In4AlSb5 (I-4m2)
functional: PBEsol
compression modulus: 44 GPa

Au4Pd2Sr (#139)
functional: PBEsol
compression modulus: 128 GPa